SiO2 on (001)-oriented Si, Si atom (bonded to 1 S at 2.05 Å and 3 Si at 2.30 to 2.41 Å; bonded to the added S; 0.7 Å into the Si from the interface) at a Si dangling bond (backed by three Si, a model of the Pb1 centre) with added S (charge -1; at the interface) in a stack | PBEsol ΔSCF on HSE06 geometries (remark: atoms' shifts narrowly missed their lab check; one small model of the interface; the frozen core made Si's shifts 12% too large in test molecules) | ΔEB(Si 2p) relative to the same atom in the defect-free system: -0.57 eV | initial-state Si 2p binding energy shift relative to the same atom in the defect-free structure: -0.48 eV | final-state term of ΔEB(Si 2p) relative to the same atom in the defect-free model: -0.09 eV
SiO2 on the polar faces of 4H-SiC (model 3), Si atom (bonded to 1 H at 1.79 Å and 4 C at 1.89 to 1.93 Å; bonded to the added H; 6.4 Å into the 4H-SiC from the interface at the C face (000-1) of 4H-SiC) at interstitial H (charge -1; 7.0 Å into the 4H-SiC from the interface at the C face (000-1) of 4H-SiC) in a stack | HSE06 ΔSCF (remark: atoms' shifts narrowly missed their lab check; one small model of the interface; the frozen core made Si's shifts 12% too large in test molecules) | ΔEB(Si 2p) relative to the same atom in the defect-free system: -0.54 eV